Calculated properties

Lu4PAsBiSb (P2/m) / MACE-MPA-0 (machine-learned potential) / bulk modulus 69 GPa
LiScBr4 (P2/m) / PET-OMAD-S+D3(BJ) (machine-learned potential) / bulk modulus 21 GPa